First-principles data

PET-OMAD-S (machine-learned potential) run on In5Sb3 (space group I4/mmm) (remark: doubtful: the cell and its end members may not have kept one structure) finished: alloy formation energy referenced to the I4/mmm phases of indium and antimony = -37.68 meV per atom